* single Nb adatom at a close-packed step of Cu(100): r2SCAN+rVV10 (remark: the adatom is metastable, as it's lower once it enters or rearranges the surface; functionals disagree on its spin) distance to the nearest Cu atom (at the step's foot) 2.55 Å, Bader charge (at the step's foot) 0.77 e, magnitude of its Hirshfeld spin moment (at the step's foot) 2.12 μB